Computed values

| Formula | Space group | System | Theory | Result |
|---|---|---|---|---|
| hexagonal NbWS4 | P-6m2 | +3% isotropic strain within the (0001) plane | DFT-PBE | mean density of states in a window of roughly ±0.2 eV centred on E_F 0.463 states/eV per atom |
| gamma-copper(I) chloride | - | (110) in-plane biaxial strain of +1.5%, no out-of-plane cell relaxation | DFT-PBEsol | frequency of the lowest Γ-point optical mode (negative values denote imaginary frequencies) 166.1 cm⁻¹ |